DFT results

diamond cubic Si [Fd-3m], Ga on Si's site next to a vacancy of Si, in its lowest form at each charge
functional: DFT-HSE06
remark: it may have changed its form; a charge isn't stable at this strain
change in defect formation energy at -2% biaxial strain in the (001) plane, most favorable orientation, charge state +1, Fermi level at the VBM: -114 meV